According to PBEsol+DMFT, FeV5 in P4/mmm (lattice fixed to that of Ta5Fe) has a theoretical band gap of 0.00 eV.
At the r2SCAN level, CSi3 in Imm2 (under biaxial strain of -1.5% in the (001) plane) shows a mean density of states in a window of roughly ±0.2 eV centred on EF of 0.123 states/eV per atom, an E_strain of 5.498 meV per atom and a mean in-plane normal stress in the tension-positive convention of -3.900 GPa.